{"compound": "rhombohedral TlBiPo2", "space_group": "R-3m, rhombohedral", "method": "r2SCAN+rVV10", "mean on-site force constant Φ_ii of Tl [N/m]": 25, "mean on-site force constant Φ_ii of Bi [N/m]": 53, "mean on-site force constant Φ_ii of Po [N/m]": 56}
{"compound": "tetragonal indium(II) sulfide (InS)", "space_group": "I4/mmm, tetragonal", "method": "DFT (r2SCAN)", "remark": "has imaginary modes", "optical dielectric constant": 11.3, "refr. index": 3.36, "birefringence": 0.280, "below-gap reflectance": 0.293, "α_e [Å³ per formula unit]": 8.26, "highest polar longitudinal optical phonon frequency [cm^-1]": 299}
{"compound": "tetragonal BaAu2F12", "space_group": "P-4m2, tetragonal", "method": "DFT (r2SCAN)", "NLO coefficient d_powder [pm/V]": 0.56, "largest second-harmonic generation d coefficient for all-parallel polarisations [pm/V]": 0.77, "Miller's delta [pm/V]": 0.176}
{"compound": "benitoite-type BaTiGe3O9", "method": "DFT (r2SCAN)", "total (electronic + ionic) dielectric constant": 12.7}
{"compound": "monoclinic CoV2S6", "space_group": "C2/m, monoclinic", "method": "r2SCAN+rVV10", "S a-axis RMS displacement at 298 K [Å]": 0.098, "root-mean-square displacement of sulfur atoms along b at 298 K [Å]": 0.089, "rms thermal displacement of S atoms parallel to c at 298 K [Å]": 0.088}
{"compound": "rhombohedral Ba3ZnPtO6", "space_group": "R-3c, rhombohedral", "method": "DFT (r2SCAN)", "vibrational free energy F_vib at T = 50 K [meV/atom]": 49, "vibrational free energy F_vib at T = 100 K [meV/atom]": 46, "vibrational free energy F_vib at T = 200 K [meV/atom]": 31, "vibrational free energy F_vib at T = 298 K [meV/atom]": 8, "vibrational free energy F_vib at T = 600 K [meV/atom]": -104, "vibrational free energy F_vib at T = 1000 K [meV/atom]": -309}
{"compound": "orthorhombic gallium sesquiselenide", "space_group": "Imm2, orthorhombic", "system": "at 600 K", "method": "r2SCAN+rVV10", "single-grain lattice thermal conductivity κ_l (a axis, 100 nm grain) [W/(m K)]": 3.9, "b-axis κ_ph within one 100 nm crystallite [W/(m K)]": 1.8, "κ_L along c in a single 100 nm grain [W/(m K)]": 1.6}
{"compound": "SrSbF5", "space_group": "Pbcm", "method": "DFT (r2SCAN)", "optical dielectric constant": 2.50, "ionic dielectric constant": 6.35, "refr. index": 1.58, "birefringence": 0.043, "below-gap reflectance": 0.051, "α_e [Å³ per formula unit]": 8.62}